Computed values

CoAl(110) on CaZrO3(001) by r2SCAN+rVV10 with HSE06 band edges → n-type SBH 1.86 eV